First-principles data

compound	case	functional	remark	result
SiO2 on the basal planes of 4H-SiC	Si atom (bonded to 4 C at 1.81 to 1.90 Å; bonded to the added C; 5.8 Å into the 4H-SiC from the interface at the Si face (0001) of 4H-SiC) at interstitial C (charge -2; 6.6 Å into the 4H-SiC from the interface at the Si face (0001) of 4H-SiC) in a stack	r²SCAN ΔSCF on HSE06 geometries	atoms' shifts narrowly missed their lab check; one small model of the interface; the frozen core made Si's shifts 12% too large in test molecules	Si 2p BE shift vs. the same atom without the defect -1.07 eV
non-crystalline In-Zn oxide of metal composition In:Zn = 1:2	Zn atom (neighbours O at 1.92, 1.95, 1.96 and 2.07 Å; nearest metal Zn at 2.64 Å), defect-free, quenched sample 5	HSE06 ΔSCF on r²SCAN geometries	not checked against measurements; a learned potential made the glass	Zn 2p binding energy relative to the average for zinc in the defect-free film 0.01 eV